Simulation summary

Compound & Space group & Case & Functional & Remark & Result \\
\hline
adsorbed CH3CH2O on Mo(110) with preadsorbed C6H6 at 1.7 per nm² & - & supercell area of 1.75 nm² & rev-vdW-DF2 & - & net Bader charge on the adsorbate -0.65 e; work function change on adsorption -0.19 eV; highest harmonic wavenumber of the adsorbate 3006 cm-1 \\
aluminum antimonide (AlSb) & No. 216 & Pt dopant on an Al site (Pt_Al) & HSE06 & spin-orbit coupling matters here, and is left out; less sure for a partly filled d or f shell & transition level above valence band (+1/0) 0.27 eV; transition level below conduction band (+1/0) 1.49 eV; transition level above valence band (0/-1) 0.67 eV; transition level below conduction band (0/-1) 1.09 eV; transition level above valence band (-1/-2) 1.23 eV; transition level below conduction band (-1/-2) 0.53 eV \\